DFT results

## C40 TaSi2 in P6422, Sb substituting for Ta, 16.7% Sb
r²SCAN results
DOS within ~0.4 eV of E_F: 0.249 states/eV per atom

## Ti2Si2MoC5 in R3m, neutral C vacancy (next to 1 Mo and 3 Si), 40-site supercell
GGA-PBEsol results
DOS within ~0.4 eV of E_F: 0.322 states/eV per atom

## Cr3NbTi2N6 in P3m1, neutral N vacancy (site 6 of 6), 48-atom cell
GGA-PBEsol results
DOS within ~0.4 eV of E_F: 0.525 states/eV per atom
spin polarisation of the electronic states near the Fermi level: 26.04 %
net spin magnetization integrated over the cell: 27.06 Bohr magnetons
maximum local spin moment: 2.122 Bohr magnetons

## MgPt4Pd4 in I4/mmm, neutral Pt-on-Pd antisite, 27-site supercell
GGA-PBEsol results
DOS within ~0.4 eV of E_F: 1.038 states/eV per atom

## ordered Ba0.5Sr0.25Ca0.25 in F-43m, substitutional Cd impurity at the Ca site, 1 in every 8 substituted
GGA-PBEsol results
DOS within ~0.4 eV of E_F: 1.418 states/eV per atom

## FeCoNiB3 in Cm, substitutional Li impurity at the Ni site (site 2 of 2), 1 in every 6 substituted
BEEF-vdW results
DOS within ~0.4 eV of E_F: 0.477 states/eV per atom
spin polarisation of the electronic states near the Fermi level: -7.44 %
net spin magnetization integrated over the cell: 6.493 Bohr magnetons
maximum local spin moment: 1.278 Bohr magnetons

## Zr2Ti5N7 in I4/mmm
r2SCAN+SOC results
DOS within ~0.4 eV of E_F: 0.398 states/eV per atom

## La5Ag2Sb in I4/mcm, neutral N interstitial, 32-site supercell
MS1 results
DOS within ~0.4 eV of E_F: 1.105 states/eV per atom

## ruthenium diboride in Pmmn, substitutional Be impurity at the Ru site, 1 in every 8 substituted
TM results
DOS within ~0.4 eV of E_F: 0.244 states/eV per atom

## NiAu2Zn in P4/mmm, neutral Ni-on-Au antisite, 32-site supercell
HSE06 results
DOS within ~0.4 eV of E_F: 0.259 states/eV per atom

## Ta4NbMo2C7 in Cm, neutral Mo-on-Ta antisite (site 3 of 4), 42-site supercell
rev-vdW-DF2 results
DOS within ~0.4 eV of E_F: 0.374 states/eV per atom

## ScHfPt4Al2 in P-6m2
GGA-PBEsol results
DOS within ~0.4 eV of E_F: 0.488 states/eV per atom

## Nb7Mo5 in Cmmm
optB88-vdW results
DOS within ~0.4 eV of E_F: 0.829 states/eV per atom

## Nb3B2 in P4/mbm, Pb substituting for Nb (12-fold site), 4.17% Pb
GAM results
DOS within ~0.4 eV of E_F: 0.314 states/eV per atom

## Y5Ge3O in P63/mcm, S substituting for O, 1 in 4
SOGGA results
DOS within ~0.4 eV of E_F: 0.432 states/eV per atom

## V2CoPd in P4/mmm
GGA-PBEsol results
DOS within ~0.4 eV of E_F: 1.070 states/eV per atom

## Ni5GaAs in P4/mmm, Si substituting for As, 1 in 4
HSE06 results
DOS within ~0.4 eV of E_F: 0.261 states/eV per atom

## Ti5Hf2C2N5 in P-1
r2SCAN-L results
DOS within ~0.4 eV of E_F: 0.333 states/eV per atom

## TaCr2 in Fd-3m, Cd substituting for Cr, 1 in 16
MS-PBEl results
DOS within ~0.4 eV of E_F: 0.834 states/eV per atom

## LaNi2Pt2Ga6 in Amm2
GGA-PBEsol results
DOS within ~0.4 eV of E_F: 0.386 states/eV per atom
isotropic shear modulus μ (Hill approximation): 50.84 GPa
aggregate Young's modulus Y (VRH): 135.7 GPa
maximum zone-centre vibrational frequency of the computational cell: 231.3 cm⁻¹
Poisson's ratio (Hill): 0.334
polycrystalline longitudinal elastic wave velocity v_l: 4.489 km/s

## ordered SnSi2.5Ge0.5C3 in P1, neutral Ge self-interstitial, 28-site supercell
r2SCAN+D3(BJ) results
DOS within ~0.4 eV of E_F: 0.123 states/eV per atom

## TiRhCu2 in P4/mmm, neutral Cu vacancy, 32-site supercell
WC results
DOS within ~0.4 eV of E_F: 0.865 states/eV per atom

## Sc2ZrN2 in R-3m, In substituting for Sc, 1 in 14
GGA-PBEsol results
DOS within ~0.4 eV of E_F: 0.511 states/eV per atom

## MgMoIr2 in P4/mmm, substitutional Pt impurity at the Ir site, 1 in every 16 substituted
HSE06 results
DOS within ~0.4 eV of E_F: 0.395 states/eV per atom

## TiFeP in P-62m
r²SCAN results
DOS within ~0.4 eV of E_F: 0.659 states/eV per atom

## Cr3Rh5 in Amm2
r²SCAN results
remark: doubtful
DOS within ~0.4 eV of E_F: 1.098 states/eV per atom
spin polarisation of the electronic states near the Fermi level: 50.18 %
isotropic shear modulus μ (Hill approximation): 84.10 GPa
aggregate Young's modulus Y (VRH): 218.8 GPa
maximum local spin moment: 3.033 Bohr magnetons
Poisson's ratio (Hill): 0.301

## Sr2Pd4GeAs3 in P-4m2, neutral Sr vacancy, 30-site supercell
HSE06 results
DOS within ~0.4 eV of E_F: 0.418 states/eV per atom

## niobium diselenide in P-6m2, substitutional Pb impurity at the Nb site (site 3 of 3), 1 in every 12 substituted
GGA-PBEsol results
DOS within ~0.4 eV of E_F: 0.718 states/eV per atom

## Sb8Te3 in C2/m
r2SCAN+D3(BJ) results
DOS within ~0.4 eV of E_F: 0.157 states/eV per atom

## FeCo3Si4 in R3, Ge substituting for Si (next to 6 Co, 1 Fe and 6 Si), 1 in 16
HSE06 results
DOS within ~0.4 eV of E_F: 0.124 states/eV per atom
spin polarisation of the electronic states near the Fermi level: 96.28 %
maximum local spin moment: 1.127 Bohr magnetons

## Ni5Si3 in P63/mcm, substitutional vanadium impurity at the Ni site (8-fold site), 1 in every 20 substituted
r²SCAN results
DOS within ~0.4 eV of E_F: 0.369 states/eV per atom

## Hf2TaSe3Te3 in P3m1, neutral Se vacancy (site 2 of 3), 36-atom cell
HSE06+D3(BJ) results
DOS within ~0.4 eV of E_F: 0.348 states/eV per atom